DFT results

r2SCAN on r2SCAN+rVV10 geometries predicts that a polar o-phase (Pca21) HfO₂ (011) film with 8 layers of metal ions and vacuum on both sides (polar axis c, with 1 × (O replaced by NH) on each face per 37 Å² cell) (remark: not checked against measurements; includes the effect of the field from its faces' net charge; it may have no barrier to the lower form; rough, as the bare film leaves this phase; only metastable) has a formation energy per NH replacing one O of the pristine slab, using NH₃ and producing H₂O (negative if favorable) of 1.986 eV.
r2SCAN on r2SCAN+rVV10 geometries predicts that a polar o-phase (Pca21) Hf₀.₅Zr₀.₅O₂ (101) film with 8 layers of metal ions and vacuum on both sides (polar axis c, Hf and Zr in alternate planes, with 3 H2O taken up on each face per 37 Å² cell) (remark: the same calculation in r2SCAN+rVV10 missed its lab check; includes the effect of the field from its faces' net charge; it may have no barrier to the lower form; only metastable) has an adsorption energy per H₂O relative to the bare film (negative if favorable) of -1.461 eV.
LDA on r2SCAN+rVV10 geometries gives a polar o-phase (Pca21) ZrO₂ (001) film with 6 layers of metal ions and vacuum on both sides (polar axis c, with 2 NH3 taken up on each face per 27 Å² cell, faces named by its polarization as cut) (remark: not checked against measurements; the film left that phase as it relaxed, and what it became depends on the search; rough, as the bare film leaves this phase) an adsorption energy per NH₃ relative to the bare film (negative if favorable) of -1.547 eV.